Crystal & Symmetry & System & Theory & Remark & net magnetization [Bohr magnetons per atom] & experiment \\
\hline
monoclinic RuNi2Cu2 & C2/m, no. 12 & -3% (100) biaxial strain & DFT-PBEsol & - & 0.36 & - \\
orthorhombic PdRuOs4 & Cmme, no. 67 & - & DFT-PBE & doubtful & 0.24 & - \\
tetragonal Na2MnCoAs2 & P-4m2, no. 115 & +1.6% (110) biaxial strain & DFT-r2SCAN & - & 0.83 & - \\
rhombohedral Th2Fe17 & R-3m, no. 166 & - & DFT-PBEsol & - & 1.51 & saturation moment per atom 1.57 μB (Th2Zn17 type, 0 K) \\
VSSe & - & sheet, fixed TiSSe cell & RPBE & - & 0.35 & - \\
monoclinic Zn4VGaO7 & C2/c, no. 15 & - & PBE+U & - & 0.15 & - \\
monoclinic SbVO3F & P2_1/c, no. 14 & - & PBE+U & - & 0.17 & - \\
orthorhombic Co2PtPd & Cmmm, no. 65 & ferromagnetic order & DFT-PBEsol & - & 1.17 & - \\
tetragonal Fe3Co2Ni3 & P-4m2, no. 115 & - & DFT-r2SCAN & - & 1.72 & - \\
hexagonal W2Mn3Si & P6_3/mmc, no. 194 & ferromagnetic (0001) sheets with alternating magnetization & DFT-PBEsol & - & 0.00 & - \\
CrFeHgZn & P4mm & at 2 GPa & DFT-PBEsol & not the ground state & 1.37 & - \\
monoclinic Mn5O8 & C2/m, no. 12 & - & DFT-PBE & - & 0.08 & - \\
rhombohedral LiTi2Ni6O13 & R-3, no. 148 & - & PBE+U & - & 0.32 & - \\
FePt & R-3m & - & DFT-PBEsol & - & 1.57 & FePt (L1_0, P4/mmm): saturation moment per atom 1.7 μB (approximate value, magnetometry) \\
orthorhombic NaNiZrF7 & Cmcm, no. 63 & - & PBE+U & - & 0.20 & - \\
tetragonal MnFeNi6 & P4/mmm, no. 123 & (100)-plane biaxial strain: +1.5%, cell clamped out of plane & DFT-PBE & - & 1.28 & - \\
Ba2FeTaO6 & Fm-3m & - & DFT-PBEsol & - & 0.50 & - \\
CdMnS2 & Cm & - & DFT-PBEsol & - & 1.25 & - \\
SrCo2As2 & I4/mmm & - & DFT-r2SCAN & - & 0.24 & - \\
tetragonal vanadium(II) oxide & I4/mmm, no. 139 & P = 8 GPa & rSCAN & - & 0.00 & - \\
orthorhombic FeNiB & Ima2, no. 46 & uniaxial strain ∥ [010]: +2.4% & DFT-PBEsol & - & 0.71 & - \\
VSnS2Se2 & - & sheet, on the lattice of TaSnS2Se2 & WC & - & 0.13 & - \\
orthorhombic FeCuO4 & Amm2, no. 38 & - & DFT (LDA) & - & 0.08 & - \\
tetragonal Fe4CoB2As & I4/mcm, no. 140 & - & DFT-PBE & - & 0.89 & - \\